HSE06 on r²SCAN geometries run on low-density non-crystalline InGaZnO4 (mass density 5.24 g/cm³), Zn atom (bonded to 3 O and 1 H; to 4 O without the defect; 1.65 Å from the defect) at an O vacancy holding one H (charge -1; as H on metal; the missing O was bonded to 1 Ga and 2 Zn; nearest metals Zn at 1.6 Å, Ga at 1.7 Å, Zn at 2.1 Å, Zn at 2.8 Å and Zn at 3.7 Å) (remark: such values missed their lab check; a learned potential made the glass; it may ionize in a larger cell; metals trap two of the electrons, and in HSE06 such forms are almost never as stable as charge +1) finished: nuclear quadrupole coupling constant C_Q of ⁶⁷Zn = -26.5 MHz